When BaMgAuZn(11-20) in R3m (9.4 Å film) is calculated with HSE06, the theoretical band gap is 0.00 eV.

We ran PBEsol+DMFT on Zn substituting for Mn in MnFe2Si in Fm-3m (12.5% Zn) and found that its largest lasting moment of a d shell in the paramagnet is 2.757 μB and its largest instantaneous moment of a d shell is 3.078 μB.

We ran PBEsol on Nb substituting for Ti in C15 TiCo2 in Fd-3m (1 in 8) and found that its density of states within about 0.4 eV of the Fermi level is 1.408 states/eV per atom.

When the neutral V_Cl defect in Rb2GeClBr3 in Immm (35-atom cell, from the pure elements) is calculated with PBEsol, the formation energy is 3.09 eV.

We ran PET-OMAD-S (machine-learned potential) on the neutral V_Li defect in LiLuNiGe in F-43m (32-atom cell, from the pure elements) and found that its formation energy is -0.61 eV.

When Co6Al7Ga in Pm is calculated with r2SCAN, the density of states within about 0.4 eV of the Fermi level is 0.661 states/eV per atom and the energy of mixing from Co3Ga4 and Co3Al4 in the R-3m structure is -6.314 meV/atom.

We ran HSE06 on the Pd_Si defect in A15 Nb3Si in Pm-3n (1 in 8) and found that its density of states within about 0.4 eV of the Fermi level is 0.785 states/eV per atom.

When the Mo_Ta defect in TaNb5C3 in R3 (1 in 4) is calculated with r2SCAN, the density of states within about 0.4 eV of the Fermi level is 0.382 states/eV per atom.

When the (10-10) surface of LaScPd2Ga2 in P-3m1 (15.4 Å film) is calculated with HSE03+SOC, the theoretical band gap is 0.00 eV.

We ran r2SCAN on NiSiP2(11-20) in P3m1 (3.4 Å film) and found that its work function is 5.19 eV.

When a slab cut parallel to the (110) plane of SrCaMgP2 (about 8 Å thick (on the ordered crystal's own axes), with Ba for the outermost Ca) is calculated with HSE06, the theoretical smallest direct gap is 1.217 eV.

When Cd substituting for Au in Au3NbTe4 in P-43m (1 in 12) is calculated with optB86b-vdW (remark: doubtful: it includes the strain energy of another functional's geometry), the substitution energy is 0.66 eV.

When Nb2CN(11-20) in P63/mmc (7.8 Å film) is calculated with MS-PBEl, the work function is 3.40 eV.

We ran r2SCAN on Ir substituting for Rh (11-fold site) in TiRh5As in P4/mmm (1 in 20) and found that its density of states within about 0.4 eV of the Fermi level is 0.735 states/eV per atom.

When BaPt2In(11-20) in P63/mmc (11.6 Å film) is calculated with PBEsol, the work function is 3.34 eV.

We ran PET-OMat-S (machine-learned potential) on the Pb_Ti defect (14-fold site) in Ti4GeN2 in Cmcm (1 in 24) and found that its substitution energy is 4.64 eV.